DFT results

## LiNpO₄ in Cmmm, #65
r2SCAN results
density: 7.04 g/cm³
cohesive energy: 5.45 eV/atom